- MoF6* dissociation into MoF5* and F* on the Si-terminated (112) surface of tetragonal MoSi2 with 19.4 preadsorbed Mo atoms per nm², in-plane cell area 1.24 nm²: harmonic transition-state theory on r2SCAN+rVV10//rev-vdW-DF2 (remark: the same calculation in rev-vdW-DF2 missed its lab check on clean surfaces' barriers; may be too fast, as any rise to the separated fragments isn't counted; further bonds break past the saddle) log10 of the fraction of gas-phase collisions with the surface that lead to reaction at 300 °C 0.0